DFT results

| Formula | Space group | Functional | Unscreened Drude plasma frequency ħω_p [eV] | Lowest bare plasma energy over all polarisations [eV] | Lowest plasmon frequency [eV] | α_s (opaque sample) [%] | Daylight transmission at 10 nm thickness [%] | Spectral extent of optical hyperbolicity [eV] |
|---|---|---|---|---|---|---|---|---|
| ThIrBC | P4/nmm, no. 129 | r2SCAN | 3.36 | 3.31 | 16.79 | 52 | 27 | 0.00 |